Simulation summary

- amorphous InGaZnO4 (cooled at 3 K/ps), Zn atom (with a share of the trapped electrons; neighbours O at 1.98, 1.99 and 2.05 Å; nearest metal Ga at 2.51 Å; 1.45 Å from the defect) at an O vacancy (charge 0; the missing O was bonded to 2 Ga and 1 Zn; nearest metals Ga at 1.4 Å, Zn at 1.4 Å, Ga at 2.1 Å, Zn at 3.5 Å and Zn at 3.6 Å): LAK on r²SCAN geometries (remark: such values missed their lab check; a learned potential made the glass) ⁶⁷Zn NMR quadrupolar coupling parameter C_Q -12.8 MHz, asymmetry ηQ of the quadrupole coupling tensor 0.55
- one Pd atom on free-standing graphene with a single C vacancy, where it lands: r²SCAN+rVV10 (remark: this method missed its lab check) vertical distance from the sheet midplane 1.32 Å
- splitting of C2H2(ads) into 2 CH(ads) fragments over Si-terminated tetragonal WSi2 (112): harmonic transition-state theory on rev-vdW-DF2 (remark: this method missed its lab check on barriers; the surface itself rearranges) base-10 logarithm of the forward reaction rate constant in s⁻¹ at 200 °C 3.4, base-10 logarithm of the forward reaction rate constant in s⁻¹ at 300 °C 5.1, base-10 logarithm of the forward reaction rate constant in s⁻¹ at 400 °C 6.3, lg(k_rev/s⁻¹) at 300 °C, site-normalised, unit coverages -1.4, log10 of the reactive sticking coefficient at 300 °C 0.0
- Al vacancy on Al/Ta-terminated D022 Al3Ta(112), unreconstructed: r2SCAN meta-GGA (remark: this method missed its lab check on pure metals' adatoms; its lowest form is Ta vacancy plus Ta on Al's site) migration barrier along [11-1] 2.13 eV, activation energy for diffusion along [11-1] (formation + migration), stoichiometric crystal at 300 °C 3.38 eV, barrier height for diffusion in the [11-1] direction (lowest metastable state on the path taken as zero) 1.28 eV, diffusion barrier Em perpendicular to [11-1] 1.83 eV, diffusion activation energy normal to [11-1], including the defect formation energy, for the stoichiometric crystal at 300 °C 3.07 eV, energy barrier for migration transverse to [11-1] from the lowest metastable minimum on the path 0.97 eV
- diamond cubic Si (space group Fd-3m), Au on Si's site next to interstitial Si, charge -1, atom: Si with 1 Au at 2.33 Å and 6 Si at 2.52 to 2.61 Å, part of the defect: r²SCAN ΔSCF (remark: such values missed their lab check; one k-point can split like atoms by about 0.3 eV; the frozen core may make Si's shifts 10 to 20% too large) Si 2p core-level shift (CLS) referenced to the ideal bulk crystal -0.24 eV, initial-state contribution to the Si 2p core-level shift relative to the perfect crystal 0.00 eV, screening contribution to the Si 2p binding-energy shift with respect to the pristine crystal -0.24 eV
- gaseous Rh(allyl)⁺, cation of: (allyl)rhodium: ωB97M-V//ωB97X-D3(BJ) ground-state spin multiplicity (2S + 1) 2
- the gas-phase reaction SiCl3(OMe) → SiCl2(OMe) + Cl: a collision-limit estimate on PBE0-D3(BJ) (remark: not checked against measurements) log10 of an upper bound on the high-pressure rate constant in s⁻¹ at 200 °C -32.9, log10 of an upper bound on the high-pressure rate constant in s⁻¹ at 300 °C -24.1, log10 of an upper bound on the high-pressure rate constant in s⁻¹ at 400 °C -17.9
- amorphous Si3N4 with 4.3 NH2 and 4.3 NH per nm² versus amorphous SiO2 with 4.1 OH per nm², initial uptake of MoCl5 after the inhibitor trimethoxy(propyl)silane (100 Pa; a full layer wherever it stays), precursor at 10 Pa: transition-state theory on rev-vdW-DF2//r²SCAN+rVV10 (no better than guessing on published processes) (remark: this method missed its lab check on sticking probabilities; first steps on ideal surfaces, not a film's selectivity; one patch of a glass that a learned potential made; the slab has a lower form; this approach missed its lab check on selectivity; uptake on Si3N4 may be too high; uptake on SiO2 may be too low) log10 of the uptake selectivity for Si3N4 over SiO2 (ratio of rates) at 250 °C 2.0, log10 of the uptake selectivity for Si3N4 over SiO2 (ratio of rates) at 400 °C 2.0
- uncovered Ru(0001) compared with a SiOCH surrogate, methylated amorphous SiO2 carrying 2.8 Si-bound CH3 and 1.4 OH per nm², initial uptake of bis(cyclopentadienyl)ruthenium after the inhibitor bis(dimethylamino)dimethylsilane (100 Pa; a full layer wherever it stays), P_prec = 10 Pa: transition-state theory on r²SCAN+rVV10 (no better than guessing on published processes) (remark: this method missed its lab check on sticking probabilities; first steps on ideal surfaces, not a film's selectivity; one patch of a glass that a learned potential made; the slab may have a lower form; this approach missed its lab check on selectivity; uptake on Ru(0001) may be too high) log10 of the uptake selectivity for Ru(0001) over SiOCH (ratio of rates) at 150 °C 20.7, log10 of the uptake selectivity for Ru(0001) over SiOCH (ratio of rates) at 250 °C 15.8, log10 of the uptake selectivity for Ru(0001) over SiOCH (ratio of rates) at 350 °C 12.5
- gaseous Sn(NCO)4, name: tetrakis(isocyanato)tin: ωB97M-V//ωB97X-D3(BJ) cation energy change on optimisation from the neutral molecule's geometry -0.65 eV, energy of the relaxed anion relative to the anion at the neutral geometry -1.90 eV
- Cu(100) (clean surface), ordered monolayer of the phosphonic acid C10H6F17O3P (R-PO(OH)2 → RPO3* + H2, R = 1H,1H,2H,2H-perfluorodecyl), grafting density 3.16 molecules/nm², 1 per simulation cell: rev-vdW-DF2 (remark: not checked against measurements) average reaction energy per adsorbate (uncoated surface and gas as reference, negative = favourable) -1.89 eV, ΔE_rxn per unit area (vs uncoated surface + gas, negative if exothermic) -6.0 eV/nm², work function Φ of the uncoated substrate 4.81 eV
- third transition state in the aqueous oxidation of the Si-Ge bond of SiH2(OH)-GeH3 (a cluster model of SiGe) by peracetic acid, 3 further explicit waters, etchant at 1 mol/L, multistep oxidation; at this point: Si-O forms, Ge-O forms, Si-Ge breaks and O-O breaks: ωB97M-V/SMD//B3LYP-D4 Wiberg bond order between the central Si and the leaving Ge 0.70, IAO partial charge of the central Si 0.98 e, IAO charge on the leaving Ge 0.22 e, bond order (Wiberg) of the nascent Si–O bond 0.06
- alpha-gallium(III) nitride, complex formed by Mg replacing Ga and a N monovacancy (Mg(Ga)–V(N)), charge +1, spin 1/2, about Cs symmetry, nucleus: Ga with 3 N at 1.89 to 1.90 Å, with the most spin, mean of 2 alike: HSE06 hybrid DFT (remark: this charge is never the stable one) ⁶⁹Ga nuclear quadrupole coupling eQV_zz/h 79.5 MHz, asymmetry of the EFG tensor 0.03, Voronoi atomic spin population ρ 0.181 electrons, PAW-sphere s spin population of the atom 0.006 electrons, l = 1 component of the spin population in the atom's PAW sphere 0.046 electrons, integrated d spin density inside the atomic PAW sphere 0.008 electrons
- F transfer from Al(CH3CH(CH2)CH3)2F* to the Al/Ni-terminated NiAl(110) surface to give Al(CH3CH(CH2)CH3)2* and F*: r²SCAN+rVV10//rev-vdW-DF2 (remark: the same calculation in rev-vdW-DF2 missed its lab check; no saddle was found on the path; the top lies below the separated reactants or products) maximum energy along the proposed reaction path, relative to the adsorbed reactant 0.64 eV, peak energy of the proposed reaction pathway with respect to the gaseous reactant -1.28 eV
- reaction AlH3(N(CH3)3)* → AlH3* + N(CH3)3* on Mo(110) precovered with 10.7 F per nm², A = 1.12 nm²: r²SCAN+rVV10//rev-vdW-DF2 (remark: the same calculation in rev-vdW-DF2 missed its lab check on clean surfaces' barriers; the layer has a lower arrangement that the search missed; the barrier may be too high, as the path starts above the reactants' lowest state; the layer rearranges into a higher form than its reference, and a lower one may exist; the clean surface was searched harder than the layer; only an estimate, as no saddle converged) ΔΔE_TS (covered − clean, each vs. gas phase) 0.72 eV
- single strontium adatom on suspended monolayer NbS2 (1H polytype) without defects: r²SCAN+rVV10 on rev-vdW-DF2 geometries (remark: this method missed its lab check; noisy, as this method makes the sheet falsely magnetic) E_bind at the most favourable binding site, free-atom reference, positive when bound 5.32 eV, saddle-point energy for passing through, measured from the free-atom limit 1.21 eV